DFT results

## hcp Ru(10-10)/6.9 Cl atoms per nm²/hcp Ru(10-10) junction, listed from the bottom up, close-packed rows parallel
PBEsol + Landauer transport results
remark: the same calculation in r2SCAN missed its lab check on sharp joins of pure metals; an idealized interface
resistance-area product: 1.08 fΩ m²
mean electron reflectance: 60.4 %
G/A (Landauer): 0.5580 ×10¹⁵ S/m²

## Ir(111)/W(110)/Ir(111) heterostructure (fcc/bcc/fcc, 7 atomic planes of W), listed from the bottom up, matched at 15:14:15 surface cells, strained by up to 1.8%, each crystal's close-packed rows turned from the last one's by 11° then 11°, the two leads twinned
PBEsol+SOC + Landauer transport results
remark: the same calculation in r2SCAN missed its lab check on sharp joins of pure metals; an idealized interface
resistance-area product: 2.67 fΩ m²
mean electron reflectance: 82.7 %
G/A (Landauer): 0.3099 ×10¹⁵ S/m²

## asymmetric 85° grain boundary (3 2 -5)/(-2 1 -13) in D023 Al3Zr
LAK + Landauer transport results
remark: the same calculation in r2SCAN missed its lab check on pure metals' clean boundaries; a form of nearly equal energy has another resistance
resistance-area product: 2.96 fΩ m²
mean reflection coefficient for electrons arriving from the (3 2 -5) grain: 57.6 %
mean reflection coefficient for electrons arriving from the (-2 1 -13) grain: 48.7 %
G/A (Landauer): 0.1798 ×10¹⁵ S/m²

## asymmetric 21.8° grain boundary (1 -5 3)/(1 -17 5) (Σ21) in fluorite NiSi2
r²SCAN + Landauer transport results
remark: this method missed its lab check on pure metals' clean boundaries
resistance-area product: 3.25 fΩ m²
mean reflection coefficient for electrons arriving from the (1 -5 3) grain: 64.2 %
mean reflection coefficient for electrons arriving from the (1 -17 5) grain: 62.7 %
G/A (Landauer): 0.1955 ×10¹⁵ S/m²

## the bcc Mo(110) / CsCl-type OsAl(110) junction, listed from the bottom up, matched at 4:2 surface cells, strained by up to 2.6%, close-packed rows parallel
PBEsol + Landauer transport results
remark: the same calculation in r2SCAN missed its lab check on sharp joins of pure metals; an idealized interface
resistance-area product: 2.65 fΩ m²
⟨R⟩ for electrons impinging from the bottom Mo lead: 76.9 %
mean electron reflection probability, upper OsAl side: 77.4 %
G/A (Landauer): 0.2910 ×10¹⁵ S/m²

## Σ25 (430)[001] symmetric tilt grain boundary in fcc Ir
LAK + Landauer transport results
remark: the same calculation in r2SCAN missed its lab check
resistance-area product: 0.423 fΩ m²
mean electron reflectance: 45.8 %
G/A (Landauer): 1.084 ×10¹⁵ S/m²

## Σ7 (321)[-111] symmetric tilt grain boundary in rock-salt TiC
LAK + Landauer transport results
remark: the same calculation in r2SCAN missed its lab check on pure metals' clean boundaries
resistance-area product: 17.8 fΩ m²
mean electron reflectance: 85.5 %
G/A (Landauer): 0.04809 ×10¹⁵ S/m²

## the hcp Ru(0001) / 3 atomic planes of O-terminated rutile RuO2(100) / hcp Ru(0001) junction, listed from the bottom up, matched at 12:5:12 surface cells, strained by up to 3%, close-packed rows parallel
LAK + Landauer transport results
remark: the same calculation in r2SCAN missed its lab check on sharp joins of pure metals; an idealized interface; a layer is distorted or partly rebuilt; may not be converged; a lower structure may exist
resistance-area product: 1.07 fΩ m²
mean electron reflectance: 64.7 %
G/A (Landauer): 0.6068 ×10¹⁵ S/m²

## MnP-type NiSi(010)/28.1 O atoms per nm²/MnP-type NiSi(010) junction, listed from the bottom up, close-packed rows parallel
PBEsol + Landauer transport results
remark: the same calculation in r2SCAN missed its lab check on sharp joins of pure metals; an idealized interface; tunneling, so only an order of magnitude; a lower structure may exist
resistance-area product: 688 fΩ m²
mean electron reflectance: 99.7 %
G/A (Landauer): 0.001450 ×10¹⁵ S/m²

## the hcp Ru(0001) / bcc Mo(001) junction, listed from the bottom up, matched at 5:3 surface cells, strained by up to 2.6%, each crystal's close-packed rows turned from the last one's by 14°
r²SCAN + Landauer transport results
remark: this method missed its lab check; an idealized interface; it has moments that may be an artifact; a lower structure may exist
resistance-area product: 1.07 fΩ m²
⟨R⟩ for electrons impinging from the bottom Ru lead: 67.1 %
average electron reflection coefficient, incident from the top Mo: 53.8 %
G/A (Landauer): 0.5656 ×10¹⁵ S/m²

## CsCl-type NiAl(110) / about 10 Å of melt-quenched W2N / CsCl-type NiAl(110) junction, mean of 3 small samples, listed from the bottom up, close-packed rows parallel
r²SCAN + Landauer transport results
remark: this method missed its lab check on sharp joins of pure metals; a learned potential made the glass; the film has reacted with the leads
resistance-area product: 2.97 fΩ m²

## Σ5 (430)/(100)[001] asymmetric tilt grain boundary in rock-salt TiN
LAK + Landauer transport results
remark: the same calculation in r2SCAN missed its lab check on pure metals' clean boundaries
resistance-area product: 1.82 fΩ m²
mean reflection coefficient for electrons arriving from the (430) grain: 70.1 %
mean reflection coefficient for electrons arriving from the (100) grain: 66.8 %
G/A (Landauer): 0.3760 ×10¹⁵ S/m²